Q: What does transition-state theory on r²SCAN+rVV10 (no better than guessing on published processes) give for the initial uptake of bis(ethylcyclopentadienyl)ruthenium after the inhibitor bis(dimethylamino)dimethylsilane (100 Pa; a full layer wherever it stays) on bare ruthenium (0001) substrate compared with a beta-Si3N4 (0001) substrate exposing 6.0 OH and 6.0 NH sites per nm² (p_precursor = 10 Pa) (remark: this method missed its lab check on sticking probabilities; first steps on ideal surfaces, not a film's selectivity; the slab has a lower form; this approach missed its lab check on selectivity; uptake on Ru(0001) is rough; uptake on hydroxylated Si3N4 may be too low)?
A: The log10 of the uptake rate on Ru(0001) over that on hydroxylated Si3N4 (150 °C) is 43.3, the log10 of the uptake rate on Ru(0001) over that on hydroxylated Si3N4 (250 °C) is 34.9 and the log10 of the uptake rate on Ru(0001) over that on hydroxylated Si3N4 (350 °C) is 29.3.